DFT-r2SCAN predicts that interstitial oxygen near the interface between amorphous HfO2 and the underlying amorphous In3GaZn2O8 (0.5 Å inside amorphous In3GaZn2O8 from interface 2, 1×Hf + 1×O + 2×Zn bonding in charge state 0, 2×Hf + 1×Zn in charge state -2) (remark: one site in one model; shallow levels aren't counted; includes a wider rearrangement of the stack; the defect moves or rebonds away from this site) has a thermodynamically stable charge state with EF at the valence band maximum of amorphous In3GaZn2O8 of 0.00 e and a thermodynamically stable charge state for EF at the a-In3GaZn2O8 CBM of -2 e.